The Ca_Al–Mg_Al pair in AlN (aluminium nitride) (charge 0, spin 1, about Cs symmetry, nucleus: Al with 4 N at 1.83 to 1.92 Å, 1.92 Å from the atom with the most spin, mean of 2 alike) was studied in r²SCAN on HSE06 geometries (remark: the ground state is unsure), where its ²⁷Al quadrupolar coupling constant equals 7.02 MHz and its site spin magnetisation (Voronoi-cell integration) equals -0.006 electrons.